First-principles data

MS-B86bl run on ScAgSe₂ [P-42₁m, no. 113] (remark: doubtful: it includes the strain energy of another functional's geometry) finished: formation energy from the elements = -1.1 eV/atom
r2SCAN-L run on CdCuO2 [I-42d] finished: D(E) averaged from about 0.2 eV below to about 0.2 eV above EF = 0.412 states/eV per atom, electron spin polarization in an energy window around EF = -82.24 %, largest single-site spin moment (m_max) = 0.597 μ_B
DFT (PBE) run on Nb₆Cr₈Co₈Ge₇ [Fm-3m, no. 225] finished: formation energy from the elements = -0.1 eV/atom
CHGNet 0.3.0 (machine-learned potential) run on ScTaO₄ [P2₁, no. 4], +1.5% shear deformation between [100] and [010] finished: E_strain = 0.743 meV atom⁻¹, shearing stress (τ) = 1.431 GPa